{"formula": "PbCuHgO4", "sg": "Imma", "xc": "r2SCAN meta-GGA", "theoretical E_gap with SO coupling [eV]": 0.00}
{"formula": "Hf2TiNiIr2Al3", "sg": "Amm2", "xc": "r2SCAN meta-GGA", "theoretical E_gap with SO coupling [eV]": 0.00}
{"formula": "PdAuZn4", "sg": "C2/m", "xc": "r2SCAN meta-GGA", "theoretical E_gap with SO coupling [eV]": 0.00}
{"formula": "HfZrZnAl", "sg": "I-4m2", "xc": "r2SCAN meta-GGA", "theoretical E_gap with SO coupling [eV]": 0.00}
{"formula": "Ca3AuAl3Si2", "sg": "P-62m", "xc": "r2SCAN meta-GGA", "theoretical E_gap with SO coupling [eV]": 0.00}
{"formula": "Cr2CoIr5", "sg": "Amm2", "xc": "r2SCAN meta-GGA", "theoretical E_gap with SO coupling [eV]": 0.00}
{"formula": "YRe4Si2", "sg": "P4_2/mnm", "xc": "r2SCAN meta-GGA", "theoretical E_gap with SO coupling [eV]": 0.00}
{"formula": "Ba2PtP2", "sg": "C2/m", "xc": "HSE06 hybrid DFT", "theoretical E_gap with SO coupling [eV]": 0.00}
{"formula": "Ac4Tc6O19", "sg": "I23", "xc": "r2SCAN meta-GGA", "theoretical E_gap with SO coupling [eV]": 0.00}
{"formula": "olivine Yb2ZnS4", "xc": "r2SCAN meta-GGA", "theoretical E_gap with SO coupling [eV]": 0.00, "experimental value": "band gap 2.5 eV (olivine type)"}
{"formula": "Yb4Ni13C4", "sg": "Cmmm", "xc": "r2SCAN meta-GGA", "theoretical E_gap with SO coupling [eV]": 0.00}
{"formula": "Sr2PdAu4Ge3", "sg": "P-4m2", "xc": "r2SCAN meta-GGA", "theoretical E_gap with SO coupling [eV]": 0.00}
{"formula": "Li3PmBi2", "sg": "P-3m1", "xc": "r2SCAN meta-GGA", "remark": "4f levels left out", "theoretical E_gap with SO coupling [eV]": 0.00}
{"formula": "ordered Hf0.5Zr0.5PdCuIn", "sg": "P-4m2", "xc": "r2SCAN meta-GGA", "theoretical E_gap with SO coupling [eV]": 0.00}
{"formula": "Sr7Os4O19", "sg": "C2/m", "xc": "r2SCAN meta-GGA", "theoretical E_gap with SO coupling [eV]": 0.00}
{"formula": "SrIrGa2", "sg": "P63/mmc", "xc": "r2SCAN meta-GGA", "theoretical E_gap with SO coupling [eV]": 0.00}
{"formula": "RhPdSb4", "sg": "P2_1/c", "xc": "HSE06 hybrid DFT", "theoretical E_gap with SO coupling [eV]": 0.00}
{"formula": "RhPtZn2", "sg": "Fm-3m", "xc": "r2SCAN meta-GGA", "theoretical E_gap with SO coupling [eV]": 0.00}
{"formula": "NiPtO4", "sg": "Cmmm", "xc": "r²SCAN+U", "theoretical E_gap with SO coupling [eV]": 0.00}
{"formula": "Ba5NiAu", "sg": "C2/c", "xc": "r2SCAN meta-GGA", "theoretical E_gap with SO coupling [eV]": 0.00}
{"formula": "Sr5CaBr12", "sg": "C2/m", "xc": "HSE06 hybrid DFT", "theoretical E_gap with SO coupling [eV]": 5.44}
{"formula": "PdCu2Au6", "sg": "C2/m", "xc": "r2SCAN meta-GGA", "theoretical E_gap with SO coupling [eV]": 0.00}
{"formula": "CaBi15Ti12O48", "sg": "P1", "xc": "r2SCAN meta-GGA", "theoretical E_gap with SO coupling [eV]": 0.25}
{"formula": "Mg5Pd6Bi", "sg": "Cmmm", "xc": "r2SCAN meta-GGA", "theoretical E_gap with SO coupling [eV]": 0.00}
{"formula": "ordered SnTe0.25Se0.25S0.5", "sg": "P2/m", "xc": "HSE06 hybrid DFT", "theoretical E_gap with SO coupling [eV]": 0.00}
{"formula": "Na2Hf2ZrS6", "sg": "C2/m", "xc": "r2SCAN meta-GGA", "theoretical E_gap with SO coupling [eV]": 0.00}
{"formula": "ThNi2Al3", "sg": "P6/mmm", "xc": "r2SCAN meta-GGA", "theoretical E_gap with SO coupling [eV]": 0.00, "experimental value": "band gap 0 eV (Haucke compound, a metal, no gap)"}
{"formula": "YMg2Pt", "sg": "Cmcm", "xc": "r2SCAN meta-GGA", "theoretical E_gap with SO coupling [eV]": 0.00}
{"formula": "EuCrOsO6", "sg": "P-31c", "xc": "r2SCAN meta-GGA", "theoretical E_gap with SO coupling [eV]": 0.00}
{"formula": "Sr2Au4In3Sn", "sg": "P-4m2", "xc": "r2SCAN meta-GGA", "theoretical E_gap with SO coupling [eV]": 0.00}
{"formula": "Hf3Zr3CoAl2", "sg": "P-62m", "xc": "r2SCAN meta-GGA", "theoretical E_gap with SO coupling [eV]": 0.00}
{"formula": "La2AgAu4Zn3", "sg": "P-4m2", "xc": "r2SCAN meta-GGA", "theoretical E_gap with SO coupling [eV]": 0.00}